Task: estimate the r²SCAN result for MgPdAu2 (P4/mmm).
Answer: quadrupole coupling size (Pd) 77.1 MHz and highest NQR line (Pd) 23.1 MHz

Task: estimate the r²SCAN result for LaZrPd2 (P4/mmm).
Answer: interband ε2 (0.5 eV) 50, interband ε2 (0.75 eV) 36, interband ε2 (1 eV) 27, interband ε2 (1.25 eV) 19, interband ε2 (1.5 eV) 15 and interband ε2 (2 eV) 14

Q: What does r²SCAN give for CaBi2NbO8 (Cmmm)?
A: The interband ε2 (0.5 eV) is 1.9, the interband ε2 (0.75 eV) is 1.2, the interband ε2 (1 eV) is 1.5, the interband ε2 (1.25 eV) is 0.71, the interband ε2 (1.5 eV) is 0.22 and the interband ε2 (2 eV) is 0.47.

Q: What does r²SCAN give for La3Zn2Sn2 (Immm)?
A: The elastic constant (C44) is 26.6 GPa, the elastic constant (C55) is 33.2 GPa and the elastic constant (C66) is 50.7 GPa.